Computed values

LaMo₂O₈Sr (space group I-4, #82) / r2SCAN+U / average Bader charge of Sr 1.68 e / average Bader charge of La 2.26 e / average Bader charge of Mo 2.66 e / average Bader charge of O -1.16 e
CrGeHf (space group I4/mmm, #139) / r2SCAN / average Bader charge of Hf 1.38 e / average Bader charge of Cr 0.36 e / average Bader charge of Ge -1.74 e